Ta2Ti3Si4 [P21/c] by r2SCAN => mean distance from the Ta site to its 7 nearest neighbours 2.740 Å
Ta2FeTeS5 [Cm, No. 8] by r2SCAN+rVV10 => mean distance from the Ta site to its 7 nearest neighbours 2.551 Å